TbCuP2 (#119) / DFT-r2SCAN / N(E) within ~0.2 eV of EF: 0.806 states/eV per atom / avg. Fermi velocity vF: 1.748 10⁵ m/s / near-EF spin polarization: -71.06 % / maximum local spin moment: 5.795 μB
NaAgIn2S4 (#82) / r²SCAN+rVV10 / ΔEf: -0.9 eV/atom
Fr2MnCdBrCl5 (#8) / DFT-PBEsol / modulus of rigidity (Hill average): 5.15 GPa / Hill-averaged Young's modulus: 13.82 GPa / ω_max(Γ) of the simulation cell: 250.8 cm⁻¹ / maximum local spin moment: 4.427 μB / enthalpy of mixing ΔH_mix from the Amm2 end members Fr2Mn2BrCl5 and Fr2Cd2BrCl5: 0.609 meV atom⁻¹ / VRH Poisson's ratio: 0.342
Mg2AlNbO6 (#225) / DFT-HSE06 / calculated density: 4.101 g/cm^3 / mean NN distance: 2.012 Å / unit-cell parameter a: 7.538 Å / ⟨d⟩ from the Mg site to its 12 NNs: 2.666 Å
KSrAs (#216) / SevenNet-l3i5 (machine-learned potential) / softest optical mode frequency at q = 0 (negative if unstable): 103.9 cm⁻¹
ScFeO3 (Amm2), on the lattice of TiFeO3 / DFT-PBEsol / magnetic moment: 0.8 μB/atom
Ta2S5 (#15) / SevenNet-l3i5+D3(BJ) (machine-learned potential) (remark: without LO-TO splitting) / maximum zone-center phonon frequency (no LO-TO splitting): 445 cm⁻¹
GaBr2I (#12) / HSE06+D3 (remark: without LO-TO splitting) / maximum zone-center phonon frequency (no LO-TO splitting): 313 cm⁻¹